{"formula": "fcc Rh(111) / 7 atomic planes of Ta-terminated rock-salt TaN(111) / fcc Cu(111) junction", "case": "bottom/middle/top, surface cell ratio 12:9:13, ε_max = 1.2%, in-plane rotation of close-packed rows between adjacent crystals 30° (lower interface), 14° (upper interface)", "xc": "r²SCAN", "remark": "an idealized interface; a layer is distorted or partly rebuilt; a lower structure may exist", "net Bader charge per area of the lower Rh [e/nm²]": -7.9, "net Bader charge per area of the TaN [e/nm²]": 12.5, "net Bader charge per area of the upper Cu [e/nm²]": -4.5}